## GdScSb [P4/nmm], element: H
r2SCAN meta-GGA results
mean binding energy of H in the voids: 0.84 eV per atom
swelling on filling with H: -0.1 %
H atoms taken up per formula unit: 0.5
energy above rivals once filled with H: 19 meV per atom
volume that each H atom adds: -0.1 Å³

## LuZnIn [P-62m], element: H
r2SCAN meta-GGA results
mean binding energy of H in the voids: 0.25 eV per atom
swelling on filling with H: 0.5 %
H atoms taken up per formula unit: 0.33
energy above rivals once filled with H: 43 meV per atom
size of the change of volume for each H atom added: 0.9 Å³

## LuMgIn [P-62m], element: H
r2SCAN meta-GGA results
mean binding energy of H in the voids: 0.18 eV per atom
swelling on filling with H: 2.5 %
H atoms taken up per formula unit: 1
energy above rivals once filled with H: 122 meV per atom

## Heusler Cu2TiIn [Fm-3m], element: H
r2SCAN meta-GGA results
mean binding energy of H in the voids: -0.21 eV per atom
swelling on filling with H: 30.1 %
H atoms taken up per formula unit: 4
energy above rivals once filled with H: 246 meV per atom
volume that each H atom adds: 4.5 Å³